First-principles data

formula & case & functional & remark & result \\
\hline
aqueous cleavage of the Ge-Si bond of GeH2-Si on an edge of a ten-atom cage cut from silicon and capped with H, as on a (100) face, with Si elsewhere (a cluster model of SiGe) by HF & explicit solvation by 3 extra waters, 1 molar etchant, direct channel, not via an adduct & PBE0-D3(BJ)/SMD//B3LYP-D4 & this method missed its lab check & Gibbs free energy of association of the separated reactants into the reactant complex at 25 °C 25.7 kJ/mol; G$_{rel}$ of the TS (Ge–F formation + Ge–Si scission + 4 H transfers, 25 °C, zero at isolated reactants) 176.5 kJ/mol; Gibbs free energy of the product complex relative to the separated reactants at 25 °C 57.3 kJ/mol \\
wet-chemical oxidation of the Ge–Ge bond in the germanium model GeH$_2$(OH)-GeH$_3$ with aqueous H$_2$O$_2$ as the oxidant & 3 additional explicit water molecules, 1 M etchant, stepwise oxidation & ωB97M-V/C-PCM//B3LYP-D4 & this method missed its lab check & Gibbs free energy of association of the separated reactants into the reactant complex at 25 °C 22.0 kJ/mol; ΔG$_{IM}$ relative to the sum of the isolated reactants (adduct intermediate, T = 25 °C) 102.8 kJ/mol; Gibbs energy at 25 °C of the 2nd TS (forming bond Ge–O, breaking bonds Ge–Ge and O–O) minus that of the separated reactants 151.5 kJ/mol; Gibbs free energy of the product complex relative to the separated reactants at 25 °C -353.6 kJ/mol \\
the aqueous oxidation of the Ge-H bond of Ge(SiH3)3-H (a cluster model of SiGe) by H2O2 & 3 further explicit waters, etchant at 1 mol/L, one-step oxidation & PBE0-D3(BJ)/SMD//B3LYP-D4 & this method missed its lab check & Gibbs free energy of association of the separated reactants into the reactant complex at 25 °C 28.0 kJ/mol; ΔG‡ vs separated reactants (Ge–O and H–O formation, Ge–H and O–O cleavage, transfer of 4 H, 25 °C) 125.0 kJ/mol; Gibbs free energy of the product complex relative to the separated reactants at 25 °C -328.5 kJ/mol \\
aqueous cleavage of the Ti-N bond of Ti(OOH)(OH)2-NHTi(OH)3 (a cluster model of titanium nitride in peroxide) by H3PO4 & microsolvated by 3 extra waters, 1 mol/L etchant, metal binds the entering ligand first & ωB97M-V/SMD//B3LYP-D4 & this method missed its lab check; includes the metal's uptake of water; the metal may hold too few waters; forms with a further bridge, which can be much lower, were left out & Gibbs free energy of association of the separated reactants into the reactant complex at 25 °C -13.0 kJ/mol; activation free energy from the separated reactants to the first transition state (Ti–O bond formation) at 25 °C 24.9 kJ/mol; free energy of intermediate 1 (bond not yet cleaved, new ligand other than water bound to the metal) at 25 °C with respect to the separated reactants 11.6 kJ/mol; ΔG of the second intermediate vs. separated reactants (bond intact, new ligand other than H2O on the metal, 25 °C) -36.1 kJ/mol; ΔG(separated reactants → Ti-N cleavage TS3) at 25 °C -4.7 kJ/mol; Gibbs free energy of the product complex relative to the separated reactants at 25 °C -81.6 kJ/mol \\
Si–Si bond rupture in aqueous medium with HF as the etching species (silicon represented by the cluster SiH$_2$(OH)–SiH(SiH$_3$)$_2$) & 3 extra explicit H2O, [etchant] = 1 M, associative pathway & DLPNO-CCSD(T)/CBS//B3LYP-D4 plus ωB97M-V/SMD solvation & this method missed its lab check & Gibbs free energy of association of the separated reactants into the reactant complex at 25 °C 24.1 kJ/mol; activation free energy ΔG‡ from the isolated reactants to TS1 at 25 °C (H transfer with formation of the Si-F bond) 67.2 kJ/mol; Gibbs free energy of the first intermediate (adduct) relative to the separated reactants at 25 °C 58.9 kJ/mol; relative Gibbs energy of TS2 (Si-Si cleavage, 25 °C, separated reactants = 0) 75.0 kJ/mol; G$_{rel}$ of intermediate 2 after bond scission and attachment of a new group to the center (25 °C, reference: separated reactants) 59.7 kJ/mol; Gibbs free energy change at 25 °C from the separated reactants to the third transition state (3 H transfers) 72.2 kJ/mol \\
the aqueous cleavage of the Ge-H bond of Ge(SiH3)3-H (a cluster model of SiGe) by HF & 3 further explicit waters, etchant at 1 mol/L, direct path with no adduct & DLPNO-CCSD(T)/CBS//B3LYP-D4 plus ωB97M-V/SMD solvation & this method missed its lab check & Gibbs free energy of association of the separated reactants into the reactant complex at 25 °C 35.2 kJ/mol; Gibbs energy of the activated complex minus that of the isolated reactants at 25 °C (Ge–F formation and Ge–H rupture with transfer of hydrogen) 168.4 kJ/mol; Gibbs free energy of the product complex relative to the separated reactants at 25 °C 37.1 kJ/mol \\
aqueous cleavage of the Si-O bond of Si(OH)2-O in the ring Si(OH)2O(Si(OH)2O)2 (a cluster model of strained SiO2) by F⁻ & 3 extra explicit H2O, [etchant] = 1 M, associative pathway & PBE0-D3(BJ)/SMD//B3LYP-D4 & this method missed its lab check & Gibbs free energy of association of the separated reactants into the reactant complex at 25 °C -20.3 kJ/mol; activation free energy from the separated reactants to the first transition state (Si–F bond formation) at 25 °C 30.7 kJ/mol; ΔG$_{IM}$ relative to the sum of the isolated reactants (adduct intermediate, T = 25 °C) 5.1 kJ/mol; free energy of the second transition state (Si–O bond breaking) relative to the isolated reactants at 25 °C 39.4 kJ/mol; Gibbs free energy of the product complex relative to the separated reactants at 25 °C 4.8 kJ/mol \\
Si-C hydrolysis step in acidic wet etching of low-k OSG (modeled by the Si(OH)$_3$-CH$_3$ cluster) with aqueous H$_3$O⁺ & microsolvated by 3 additional H2O, c(etchant) = 1 mol/L, dissociative path & DLPNO-CCSD(T)/CBS//B3LYP-D4 plus ωB97M-V/SMD solvation & this method missed its lab check; probably too high, as the hydronium must stay beside the bond & Gibbs free energy of association of the separated reactants into the reactant complex at 25 °C 29.1 kJ/mol; Gibbs energy of the first transition state relative to the separated reactants (Si-C breaks and H transfer, 25 °C) 185.5 kJ/mol; Gibbs free energy of the intermediate (bond cleaved, nothing in its place) relative to the separated reactants at 25 °C 139.7 kJ/mol; Gibbs free energy of the product complex relative to the separated reactants at 25 °C -44.6 kJ/mol \\
Si–N bond cleavage by F⁻ in the silicon nitride cluster model Si(NHSiH$_3$)$_2$F-NHSiH$_3$ in aqueous solution & 3 extra explicit H2O, [etchant] = 1 M, associative pathway & ωB97M-V/SMD//B3LYP-D4 & this method missed its lab check & Gibbs free energy of association of the separated reactants into the reactant complex at 25 °C 23.5 kJ/mol; activation free energy ΔG‡ from the isolated reactants to TS1 at 25 °C (H transfer with formation of the Si-O bond) 65.4 kJ/mol; Gibbs free energy of the first intermediate (adduct) relative to the separated reactants at 25 °C 40.4 kJ/mol; G(TS2, 2 H transfers) − G(separated reactants) at 25 °C 72.5 kJ/mol; Gibbs free energy of the second intermediate (adduct) relative to the separated reactants at 25 °C 32.5 kJ/mol; TS3 free energy referenced to the free reactants (Si-F bond making, 25 °C) 76.5 kJ/mol \\
Si-O bond breaking in silicon oxynitride (modeled by the cluster Si(NH$_2$)$_3$-OSiH$_3$) by H2O with assistance from H$_3$PO$_4$ in aqueous solution & 3 extra explicit H2O, [etchant] = 1 M, associative pathway & PBE0-D3(BJ)/SMD//B3LYP-D4 & this method missed its lab check & Gibbs free energy of association of the separated reactants into the reactant complex at 25 °C -20.4 kJ/mol; activation free energy from the separated reactants to the first transition state (Si–O bond formation) at 25 °C 9.7 kJ/mol; Gibbs free energy of the first intermediate (adduct) relative to the separated reactants at 25 °C -8.7 kJ/mol; ΔG‡(TS2, H transfer) measured from the separated reactants at 25 °C -7.4 kJ/mol; Gibbs free energy of the second intermediate (adduct) relative to the separated reactants at 25 °C -7.3 kJ/mol; Gibbs free energy of the third intermediate (adduct) relative to the separated reactants at 25 °C -67.4 kJ/mol \\
F⁻-mediated splitting of B(OH)$_2$-NHSiH$_3$ (SiBN model cluster) at its B–N bond under aqueous conditions & 3 extra explicit H2O, [etchant] = 1 M, associative pathway & DLPNO-CCSD(T)/CBS//B3LYP-D4 plus ωB97M-V/SMD solvation & this method missed its lab check & Gibbs free energy of association of the separated reactants into the reactant complex at 25 °C 22.6 kJ/mol; activation free energy from the separated reactants to the first transition state (B–F bond formation) at 25 °C 65.6 kJ/mol; Gibbs free energy of the first intermediate (adduct) relative to the separated reactants at 25 °C 44.3 kJ/mol; Gibbs free energy of the second intermediate (adduct) relative to the separated reactants at 25 °C 72.1 kJ/mol; G(TS3, H transfer) − G(isolated reactants) at 25 °C 79.1 kJ/mol; Gibbs free energy of the third intermediate (adduct) relative to the separated reactants at 25 °C 70.1 kJ/mol \\
the aqueous cleavage of the Si-O bond of Si(OH)-O at a bridgehead of the cage Si(OSiH2O)3SiH (a cluster model of SiO2) by water & 3 further explicit waters, in pure water, associative path & ωB97M-V/C-PCM//B3LYP-D4 & this method missed its lab check & Gibbs free energy of association of the separated reactants into the reactant complex at 25 °C 19.7 kJ/mol; activation free energy from the separated reactants to the first transition state (Si–O bond formation) at 25 °C 56.6 kJ/mol; ΔG$_{IM}$ relative to the sum of the isolated reactants (adduct intermediate, T = 25 °C) 54.2 kJ/mol; ΔG(TS2, Si–O cleavage + 3 H transfers) vs. separated reactants at 25 °C 104.6 kJ/mol; Gibbs free energy of the product complex relative to the separated reactants at 25 °C 19.7 kJ/mol \\
the aqueous cleavage of the In-O bond of In(OH)2(H2O)-OGa(OH)2(H2O) (a cluster model of an oxide of In, Ga, Zn or Sn, such as IGZO or ITO) by HF2⁻ & 3 further explicit waters, etchant at 1 mol/L, a path on which the metal first binds the new group & r2SCAN-D4/SMD//B3LYP-D4 & this method missed its lab check; includes the metal's uptake of water; the metal may hold too few waters; forms with a further bridge, which can be much lower, were left out & Gibbs free energy of association of the separated reactants into the reactant complex at 25 °C -67.8 kJ/mol; G$_{rel}$ of the first TS (In-F forming, In-O breaking) at 25 °C, referenced to the free reactants -40.9 kJ/mol; free energy of intermediate 1 (bond not yet cleaved, new ligand other than water bound to the metal) at 25 °C with respect to the separated reactants -82.8 kJ/mol; free energy of the second transition state (formation of the In–F bond) relative to the isolated reactants at 25 °C -48.8 kJ/mol; ΔG of the second intermediate vs. separated reactants (bond intact, new ligand other than H2O on the metal, 25 °C) -87.6 kJ/mol; ΔG(separated reactants → In-O cleavage TS3) at 25 °C -47.5 kJ/mol \\
aqueous cleavage of the Si-O bond of Si(C3H7)(OH)2-OSiH3 (a cluster model of a low-k film or a silane's monolayer) by water & associative pathway in pure water, 3 extra explicit H2O & LC-ωPBE-D3(BJ)/SMD//B3LYP-D4 & this method missed its lab check & Gibbs free energy of association of the separated reactants into the reactant complex at 25 °C 13.1 kJ/mol; ΔG$_{IM}$ relative to the sum of the isolated reactants (adduct intermediate, T = 25 °C) 110.1 kJ/mol; ΔG(TS2, Si–O cleavage + 2 H transfers) vs. separated reactants at 25 °C 112.4 kJ/mol; Gibbs free energy of the product complex relative to the separated reactants at 25 °C 26.2 kJ/mol \\
the aqueous cleavage of the Si-O bond of Si(NH2)(OH)2-OSiH3 (a cluster model of silicon oxynitride) by HF2⁻ & 3 further explicit waters, etchant at 1 mol/L, associative path & PBE0-D3(BJ)/SMD//B3LYP-D4 & this method missed its lab check & Gibbs free energy of association of the separated reactants into the reactant complex at 25 °C 4.4 kJ/mol; activation free energy from the separated reactants to the first transition state (Si–F bond formation) at 25 °C 41.1 kJ/mol; Gibbs free energy of the first intermediate (adduct) relative to the separated reactants at 25 °C -23.0 kJ/mol; free energy of the second transition state (formation of the Si–F bond) relative to the isolated reactants at 25 °C 33.7 kJ/mol; Gibbs free energy of the second intermediate (adduct) relative to the separated reactants at 25 °C -11.4 kJ/mol; ΔG(separated reactants → Si-O cleavage TS3) at 25 °C 40.6 kJ/mol \\
Si–N bond cleavage in the silicon nitride cluster model Si(NHSiH$_3$)$_2$F-NHSiH$_3$ by HF with acetic acid in aqueous solution & associative reaction path, 1 M etchant as a preformed complex, 3 added explicit waters & r2SCAN-D4/SMD//B3LYP-D4 & this method missed its lab check & Gibbs free energy of association of the separated reactants into the reactant complex at 25 °C 22.6 kJ/mol; activation free energy from the separated reactants to the first transition state (Si–F bond formation) at 25 °C 37.0 kJ/mol; Gibbs free energy of the first intermediate (adduct) relative to the separated reactants at 25 °C 12.8 kJ/mol; Gibbs free energy of the second intermediate (adduct) relative to the separated reactants at 25 °C -14.3 kJ/mol; Gibbs free energy of the third intermediate (adduct) relative to the separated reactants at 25 °C -13.6 kJ/mol; ΔG(separated reactants → Si-N cleavage TS3) at 25 °C 2.4 kJ/mol \\
aqueous reaction between the OH⁻ anion and SiCl(OH)$_2$-Cl that breaks the Si–Cl bond & explicit solvation by 3 extra waters, 1 molar etchant, direct channel, not via an adduct & r2SCAN-D4/SMD//B3LYP-D4 & this method missed its lab check & Gibbs free energy of association of the separated reactants into the reactant complex at 25 °C -45.2 kJ/mol; G$_{rel}$ of the TS (Si–O formation + Si–Cl scission + 3 H transfers, 25 °C, zero at isolated reactants) 7.9 kJ/mol; Gibbs free energy of the product complex relative to the separated reactants at 25 °C -132.0 kJ/mol \\
Si–Si bond rupture in aqueous medium with NH$_3$ as the etching species (silicon represented by the cluster SiH$_2$(SiH$_3$)–SiH$_3$) & explicit solvation by 3 extra waters, 1 molar etchant, direct channel, not via an adduct & ωB97M-V/SMD//B3LYP-D4 & this method missed its lab check & Gibbs free energy of association of the separated reactants into the reactant complex at 25 °C 32.2 kJ/mol; free energy of TS1 (forming Si-N, breaking Si-Si) relative to isolated reactants at 25 °C 142.1 kJ/mol; ΔG(separated reactants → intermediate) at 25 °C, with the bond cleaved and a new substituent on the central atom 136.8 kJ/mol; G(TS2, 2 H transfers) − G(separated reactants) at 25 °C 149.9 kJ/mol; Gibbs free energy of the product complex relative to the separated reactants at 25 °C -26.3 kJ/mol \\
splitting of SiF$_3$–CH$_3$ (a cluster mimicking low-k organosilica) at the Si–C bond by HF$_2$⁻ under aqueous conditions & no further explicit waters, etchant at 1 mol/L, associative path & r2SCAN-D4/SMD//B3LYP-D4 & this method missed its lab check; with so few waters the separated reactants lie too high, so the etchant seems too reactive & Gibbs free energy of association of the separated reactants into the reactant complex at 25 °C 25.2 kJ/mol; ΔG$_{IM}$ relative to the sum of the isolated reactants (adduct intermediate, T = 25 °C) -8.0 kJ/mol; Gibbs energy of the second transition state relative to the separated reactants (Si-F forms, Si-C breaks and H transfer, 25 °C) 90.2 kJ/mol; Gibbs free energy of the product complex relative to the separated reactants at 25 °C -135.2 kJ/mol \\
breaking of the Si-N bond by H$_2$F$_3$⁻(aq) in SiN_x modeled as the cluster Si(NH$_2$)$_2$(OH)-NHSiH$_3$ & 3 extra explicit H2O, [etchant] = 1 M, associative pathway & ωB97M-V/C-PCM//B3LYP-D4 & this method missed its lab check & Gibbs free energy of association of the separated reactants into the reactant complex at 25 °C 15.5 kJ/mol; activation free energy from the separated reactants to the first transition state (Si–F bond formation) at 25 °C 31.3 kJ/mol; Gibbs free energy of the first intermediate (adduct) relative to the separated reactants at 25 °C -31.4 kJ/mol; G(TS2, 2 H transfers) − G(separated reactants) at 25 °C -5.8 kJ/mol; Gibbs free energy of the second intermediate (adduct) relative to the separated reactants at 25 °C -30.3 kJ/mol; TS3 free energy referenced to the free reactants (Si-F bond making, 25 °C) 2.7 kJ/mol \\
Si–N bond-breaking reaction of water, assisted by H$_3$PO$_4$, with the SiF-NH corner unit of a silicon nitride model cage (Si$_4$(NH)$_6$, remaining corners bearing H) in aqueous medium & 3 extra explicit H2O, [etchant] = 1 M, associative pathway & ωB97M-V/SMD//B3LYP-D4 & this method missed its lab check & Gibbs free energy of association of the separated reactants into the reactant complex at 25 °C 13.0 kJ/mol; activation free energy from the separated reactants to the first transition state (Si–O bond formation) at 25 °C 23.0 kJ/mol; Gibbs free energy of the first intermediate (adduct) relative to the separated reactants at 25 °C 5.2 kJ/mol; Gibbs free energy of the second intermediate (adduct) relative to the separated reactants at 25 °C -11.0 kJ/mol; Gibbs free energy of the third intermediate (adduct) relative to the separated reactants at 25 °C -40.3 kJ/mol; TS4 Gibbs energy ΔG referenced to the separate reactants at 25 °C (Si–N bond rupture) -34.8 kJ/mol \\
oxidation of the Si–H bond in Si(OH)$_2$F-H by HO$_2$⁻ in water & 3 additional explicit water molecules, 1 M etchant, stepwise oxidation & ωB97M-V/C-PCM//B3LYP-D4 & this method missed its lab check & Gibbs free energy of association of the separated reactants into the reactant complex at 25 °C -32.3 kJ/mol; activation free energy from the separated reactants to the first transition state (Si–O bond formation) at 25 °C 3.0 kJ/mol; ΔG$_{IM}$ relative to the sum of the isolated reactants (adduct intermediate, T = 25 °C) -33.6 kJ/mol; Gibbs free energy of the product complex relative to the separated reactants at 25 °C -470.0 kJ/mol \\
the aqueous cleavage of the Si-H bond of Si(BH3⁻)(SiH3)(OH)-H (a cluster model of silicon with boron) by OH⁻ & 3 further explicit waters, etchant at 1 mol/L, associative path & ωB97M-V/SMD//B3LYP-D4 & this method missed its lab check; continuum solvation is poor at so high a charge & Gibbs free energy of association of the separated reactants into the reactant complex at 25 °C 20.8 kJ/mol; activation free energy from the separated reactants to the first transition state (Si–O bond formation) at 25 °C 68.7 kJ/mol; Gibbs free energy of the first intermediate (adduct) relative to the separated reactants at 25 °C 64.1 kJ/mol; free energy of the second transition state (Si–H bond breaking) relative to the isolated reactants at 25 °C 76.0 kJ/mol; G$_{rel}$ of intermediate 2 after bond scission and attachment of a new group to the center (25 °C, reference: separated reactants) 31.9 kJ/mol; G(TS3, H transfer) − G(isolated reactants) at 25 °C 39.1 kJ/mol \\
H$_3$PO$_4$-promoted aqueous-phase hydrolysis of the Si-N linkage in the Si(OH)$_3$-NHCH$_3$ cluster representing SiCN & 3 extra explicit H2O, [etchant] = 1 M, associative pathway & LC-ωPBE-D3(BJ)/SMD//B3LYP-D4 & this method missed its lab check & Gibbs free energy of association of the separated reactants into the reactant complex at 25 °C -16.2 kJ/mol; activation free energy from the separated reactants to the first transition state (Si–O bond formation) at 25 °C 1.5 kJ/mol; Gibbs free energy of the first intermediate (adduct) relative to the separated reactants at 25 °C -16.4 kJ/mol; Gibbs free energy of the second intermediate (adduct) relative to the separated reactants at 25 °C -20.0 kJ/mol; ΔG(separated reactants → Si-N cleavage TS3) at 25 °C 4.6 kJ/mol; Gibbs free energy of the product complex relative to the separated reactants at 25 °C -83.4 kJ/mol \\
aqueous cleavage of the Si-Cl bond of Si(OSiH3)(OH)2-Cl (a cluster model of SiO2 with leftover Cl) by acid hydrolysis with H3O⁺ & 3 extra explicit H2O, [etchant] = 1 M, associative pathway & ωB97M-V/SMD//B3LYP-D4 & this method missed its lab check; probably too high, as the hydronium must stay beside the bond & Gibbs free energy of association of the separated reactants into the reactant complex at 25 °C 32.2 kJ/mol; activation free energy from the separated reactants to the first transition state (Si–O bond formation) at 25 °C 59.6 kJ/mol; ΔG$_{IM}$ relative to the sum of the isolated reactants (adduct intermediate, T = 25 °C) 57.2 kJ/mol; ΔG‡ of the second TS (Si–Cl scission with H transfer, 25 °C) measured from the separated reactants 61.2 kJ/mol; Gibbs free energy of the product complex relative to the separated reactants at 25 °C 32.5 kJ/mol \\
Si-C bond breaking by aqueous F⁻/NH$_4$⁺ etchant in the Si(OSiH$_3$)$_3$-CH$_3$ cluster model of low-k carbon-doped oxide & direct mechanism with no adduct intermediate, 3 additional explicit waters, preformed etchant complex at 1 mol/L & PBE0-D3(BJ)/SMD//B3LYP-D4 & this method missed its lab check & Gibbs free energy of association of the separated reactants into the reactant complex at 25 °C 32.8 kJ/mol; Gibbs energy of the transition state relative to the separated reactants (Si-F forms, Si-C breaks and H transfer, 25 °C) 186.7 kJ/mol; Gibbs free energy of the product complex relative to the separated reactants at 25 °C -48.9 kJ/mol \\
oxidation of the Si–H bond in Si(OH)F$_2$-H by HO$_2$⁻ in water & 3 additional explicit water molecules, 1 M etchant, stepwise oxidation & PBE0-D3(BJ)/SMD//B3LYP-D4 & this method missed its lab check & Gibbs free energy of association of the separated reactants into the reactant complex at 25 °C -30.6 kJ/mol; ΔG$_{IM}$ relative to the sum of the isolated reactants (adduct intermediate, T = 25 °C) -41.3 kJ/mol; ΔG(TS2) vs. separated reactants (O–H formation, Si–H and O–O scission, H transfer, 25 °C) 11.5 kJ/mol; Gibbs free energy of the product complex relative to the separated reactants at 25 °C -484.6 kJ/mol \\
Si–Si scission by F⁻(aq) at SiHF-Si in a Si(100) cluster model (edge site, H-terminated Si10 cage) & 3 extra explicit H2O, [etchant] = 1 M, associative pathway & ωB97M-V/C-PCM//B3LYP-D4 & this method missed its lab check & Gibbs free energy of association of the separated reactants into the reactant complex at 25 °C 42.8 kJ/mol; Gibbs free energy of the first intermediate (adduct) relative to the separated reactants at 25 °C -2.4 kJ/mol; G$_{rel}$ of intermediate 2 after bond scission and attachment of a new group to the center (25 °C, reference: separated reactants) 33.2 kJ/mol; TS3 free energy referenced to the free reactants (Si-O bond making, 25 °C) 35.1 kJ/mol; Gibbs energy at 25 °C of the third reaction intermediate (bond broken, new group bonded to the center) minus that of the separated reactants 30.6 kJ/mol; ΔG(TS4) vs. separated reactants (H transfer, 25 °C) 38.0 kJ/mol \\
attack by OH⁻(aq) on the SiON model cluster Si(OSiH$_3$)$_2$(NH$_2$)-NHSiH$_3$ with rupture of the Si–N bond & 3 extra explicit H2O, [etchant] = 1 M, associative pathway & ωB97M-V/C-PCM//B3LYP-D4 & this method missed its lab check & Gibbs free energy of association of the separated reactants into the reactant complex at 25 °C 35.8 kJ/mol; activation free energy from the separated reactants to the first transition state (Si–O bond formation) at 25 °C 47.6 kJ/mol; Gibbs free energy of the first intermediate (adduct) relative to the separated reactants at 25 °C 9.3 kJ/mol; ΔG‡(TS2, H transfer) measured from the separated reactants at 25 °C 39.9 kJ/mol; Gibbs free energy of the second intermediate (adduct) relative to the separated reactants at 25 °C 35.0 kJ/mol; ΔG(separated reactants → Si-N cleavage TS3) at 25 °C 37.6 kJ/mol \\
combined attack of HF and H$_3$O⁺ on a SiF$_3$-OSiF$_3$ cluster representing SiO$_2$ with Si–O bond rupture in aqueous medium & associative reaction path, 1 M etchant as a preformed complex, 3 added explicit waters & r2SCAN-D4/SMD//B3LYP-D4 & this method missed its lab check & Gibbs free energy of association of the separated reactants into the reactant complex at 25 °C 31.4 kJ/mol; Gibbs free energy of the first intermediate (adduct) relative to the separated reactants at 25 °C 17.6 kJ/mol; free energy of the second transition state (formation of the Si–O bond) relative to the isolated reactants at 25 °C 28.7 kJ/mol; Gibbs free energy of the second intermediate (adduct) relative to the separated reactants at 25 °C 21.9 kJ/mol; G(TS3, H transfer) − G(isolated reactants) at 25 °C 32.3 kJ/mol; Gibbs free energy of the third intermediate (adduct) relative to the separated reactants at 25 °C 27.0 kJ/mol \\
aqueous-phase reaction of HF$_2$⁻ with SiHF$_2$-SiH$_3$ (Si cluster model) that breaks the Si-Si bond & 3 extra explicit H2O, [etchant] = 1 M, associative pathway & LC-ωPBE-D3(BJ)/SMD//B3LYP-D4 & this method missed its lab check & Gibbs free energy of association of the separated reactants into the reactant complex at 25 °C 18.3 kJ/mol; activation free energy from the separated reactants to the first transition state (Si–F bond formation) at 25 °C 19.4 kJ/mol; Gibbs free energy of the first intermediate (adduct) relative to the separated reactants at 25 °C -1.4 kJ/mol; ΔG(TS2, Si–F formation + H transfer) vs. separated reactants at 25 °C 31.0 kJ/mol; Gibbs free energy of the second intermediate (adduct) relative to the separated reactants at 25 °C 30.2 kJ/mol; Gibbs energy of the third transition state relative to the separated reactants (Si-Si breaks, 25 °C) 80.1 kJ/mol \\
Ga-P bond oxidation in an aqueous medium with H$_2$O$_2$ as the oxidizing agent (GaP represented by a Ga(OH)$_2$(H$_2$O)-PH$_2$ cluster) & 3 additional explicit water molecules, 1 M etchant, stepwise oxidation & ωB97M-V/SMD//B3LYP-D4 & this method missed its lab check; includes the metal's uptake of water; the metal may hold too few waters & Gibbs free energy of association of the separated reactants into the reactant complex at 25 °C -5.5 kJ/mol; Gibbs energy of the first intermediate relative to the separated reactants (with the bond whole and no new group other than water on the metal after the oxidant has split, 25 °C) -316.5 kJ/mol; free energy of the second transition state (formation of the Ga–O bond) relative to the isolated reactants at 25 °C -301.0 kJ/mol; Gibbs energy of the second intermediate relative to the separated reactants (with the bond whole and a new group other than water on the metal after the oxidant has split, 25 °C) -313.9 kJ/mol; Gibbs free energy of the product complex relative to the separated reactants at 25 °C -341.1 kJ/mol \\